cubic BaCuSi (P2_13, cubic) by r2SCAN -> states at the Fermi level 0.45 per eV per atom
trigonal Sc3Pt2 (P-3m1, trigonal) by r2SCAN -> states at Fermi level with spin-orbit coupling 0.50 per eV per atom, cohesive energy with spin-orbit coupling 5.62 eV/atom
monoclinic potassium orthomolybdate (K2MoO4) (C2/m, monoclinic) by r2SCAN -> hole mass (at 24° from [101]) 3.2 m_e, hole mass (at 6° from [10−1]) 3.9 m_e, hole mass (along b) 6.2 m_e
KAuBr2Cl2 (C2/c) by r2SCAN+SOC -> r2SCAN gap with the coupling 1.56 eV